DFT results

We ran DFT (PBEsol) on RbCdSbBr3Cl3 (P1) (uniaxial strain ∥ [100]: +1.6%, transverse dimensions constant) and found that its strain energy Es is 0.664 meV/atom and its tension-positive uniaxial stress is 0.382 GPa.
When HfZr4Se10 (P-3m1) (+3% uniaxial strain parallel to [11-20]) is calculated with r²SCAN+rVV10, the strain energy Es is 7.574 meV/atom and the tension-positive uniaxial stress is 3.105 GPa.
We ran r2SCAN meta-GGA on Sc3AlN4 (Pm-3m) (-0.75% uniaxial strain parallel to [001]) and found that its strain energy Es is 0.783 meV/atom and its tension-positive uniaxial stress is -2.817 GPa.
We ran r2SCAN meta-GGA on Tl3TeBr (C2/m) (+3% (100) biaxial strain) and found that its strain energy Es is 3.073 meV/atom and its mean biaxial stress (tension positive) is 0.359 GPa.
When RbK2LaCl6 (R3) (uniaxial strain ∥ [0001]: +4.5%, transverse dimensions constant) is calculated with r2SCAN meta-GGA, the strain energy Es is 3.636 meV/atom and the tension-positive uniaxial stress is 0.711 GPa.
When tantalum(V) oxide (Ta2O5) (Pmmn) (+1.5% uniaxial strain parallel to [010]) is calculated with GAM, the strain energy Es is 1.808 meV/atom and the tension-positive uniaxial stress is 2.826 GPa.
When Mg2Cd3Te5 (I-4m2) (uniaxial strain ∥ [100]: +2.4%, transverse dimensions constant) is calculated with DFT (PBEsol), the strain energy Es is 3.607 meV/atom and the tension-positive uniaxial stress is 1.403 GPa.
We ran DFT (PBEsol) on Cr2Co (Fd-3m) ((111) in-plane biaxial strain of -1.5%, no out-of-plane cell relaxation) and found that its strain energy Es is 9.296 meV/atom and its mean biaxial stress (tension positive) is -9.298 GPa.
We ran DFT-LDA on C (Fd-3m) (+1.2% uniaxial strain along [111]) and found that its strain energy Es is 2.893 meV/atom and its tension-positive uniaxial stress is 14.41 GPa.
When Nb5In (P4/mmm) (+3.6% (001) biaxial strain) is calculated with PET-OMat-S (machine-learned potential), the strain energy Es is 29.66 meV/atom and the mean biaxial stress (tension positive) is 6.625 GPa.
We ran PET-OMAD-S (machine-learned potential) on B2 RuAl (Pm-3m) (-1.2% uniaxial strain along [001]) and found that its strain energy Es is 1.136 meV/atom and its tension-positive uniaxial stress is -2.347 GPa.
When CdHgZn2Se4 (P-42m) (sheared by +1.5% between the [110] and [001] axes) is calculated with r2SCAN meta-GGA, the strain energy Es is 0.514 meV/atom and the shear stress is 0.426 GPa.
When MgZn2N2 (P-3m1) (+1% (0001) biaxial strain) is calculated with PET-OMat-S+D3(BJ) (machine-learned potential), the strain energy Es is 2.016 meV/atom and the mean biaxial stress (tension positive) is 2.975 GPa.
We ran WC on Sr4NiPtCu2P4 (Imm2) (+2% (001) biaxial strain) and found that its strain energy Es is 7.697 meV/atom and its mean biaxial stress (tension positive) is 3.038 GPa.
We ran r²SCAN+SOC on Ta2Co (I4/mcm) (+2% biaxial strain in the (110) plane) and found that its strain energy Es is 11.28 meV/atom and its mean biaxial stress (tension positive) is 5.537 GPa.
When wurtzite-derived beryllium silicon nitride (-0.8% (001) biaxial strain) is calculated with DFT (PBEsol), the strain energy Es is 1.973 meV/atom and the mean biaxial stress (tension positive) is -4.813 GPa.
When sodium bisulfide (NaHS) (I4/m) ((001) in-plane biaxial strain of +2.4%, no out-of-plane cell relaxation) is calculated with PBEsol+D3, the strain energy Es is 2.807 meV/atom and the mean biaxial stress (tension positive) is 1.374 GPa.
We ran DFT (PBEsol) on In4P3As (P3m1) (+1.6% uniaxial strain along [0001]) and found that its strain energy Es is 2.235 meV/atom and its tension-positive uniaxial stress is 1.722 GPa.
We ran PET-OMat-S (machine-learned potential) on Co2ZrGe2 (I4/mmm) (+0.8% (110) biaxial strain) and found that its strain energy Es is 1.706 meV/atom and its mean biaxial stress (tension positive) is 2.328 GPa.
When Mg3Zn2O5 (C2/m) (-0.75% biaxial strain in the (010) plane) is calculated with MACE-MPA-0 (machine-learned potential), the strain energy Es is 1.145 meV/atom and the mean biaxial stress (tension positive) is -2.499 GPa.
When Ag2HgSnS4 (I-42m) (-0.5% uniaxial strain parallel to [001]) is calculated with MACE-MPA-0 (machine-learned potential), the strain energy Es is 0.039 meV/atom and the tension-positive uniaxial stress is -0.092 GPa.
We ran r²SCAN+D3(BJ) on 3R-tungsten(IV) selenide (+1% (0001) biaxial strain) and found that its strain energy Es is 2.917 meV/atom and its mean biaxial stress (tension positive) is 2.309 GPa.
We ran EAM (force field) on Ti2TaMo3 (Cmmm) (+2% uniaxial strain along [100], other dimensions held) and found that its strain energy Es is 6.243 meV/atom and its tension-positive uniaxial stress is 5.952 GPa.
We ran r²SCAN+D3(BJ)-ATM on ZnN6 (P21/c) ((001) in-plane biaxial strain of +2%, no out-of-plane cell relaxation) and found that its strain energy Es is 2.032 meV/atom and its mean biaxial stress (tension positive) is 1.132 GPa.
We ran MACE-MPA-0 (machine-learned potential) on ScAuGe (P63mc) (+0.5% uniaxial strain parallel to [11-20]) and found that its strain energy Es is 0.141 meV/atom and its tension-positive uniaxial stress is 0.481 GPa.
We ran MACE-MPA-0 (machine-learned potential) on HfSnO4 (C2/c) (+1.5% (100) biaxial strain) and found that its strain energy Es is 5.639 meV/atom and its mean biaxial stress (tension positive) is 4.987 GPa.
We ran r²SCAN+SOC on Mg2Zn2SeTe3 (P-4m2) (sheared by +1.5% between the [100] and [001] axes) and found that its strain energy Es is 0.464 meV/atom and its shear stress is 0.337 GPa.
We ran r2SCAN meta-GGA on HgZnSSe (P3m1) ((0001) in-plane biaxial strain of +3%, no out-of-plane cell relaxation) and found that its strain energy Es is 15.81 meV/atom and its mean biaxial stress (tension positive) is 3.278 GPa.
When alpha-aluminum orthoarsenate ((0001) in-plane biaxial strain of +1.5%, no out-of-plane cell relaxation) is calculated with PET-OMat-S (machine-learned potential), the strain energy Es is 1.393 meV/atom and the mean biaxial stress (tension positive) is 0.993 GPa.
When zinc metasilicate ilmenite (-1.5% uniaxial strain parallel to [1-100]) is calculated with DFT (PBEsol), the strain energy Es is 2.123 meV/atom and the tension-positive uniaxial stress is -4.965 GPa.
We ran DFT-LDA on MgYScHfO6 (R3) ((0001) in-plane biaxial strain of -3.6%, no out-of-plane cell relaxation) and found that its strain energy Es is 45.28 meV/atom and its mean biaxial stress (tension positive) is -18.56 GPa.
We ran SevenNet-l3i5 (machine-learned potential) on tin(IV) oxide (SnO2) (Pbca) (+1.5% (001) biaxial strain) and found that its strain energy Es is 4.100 meV/atom and its mean biaxial stress (tension positive) is 1.943 GPa.